PET-MAD-S 1.6 (machine-learned potential) run on Cu2Pb2PBi3 (space group C2, monoclinic) finished: formation energy = 0.18 eV per atom
HSE06 run on SrRhO6I (space group P312, trigonal) (remark: doubtful: two programs disagree under PBEsol) finished: formation energy = -1.29 eV per atom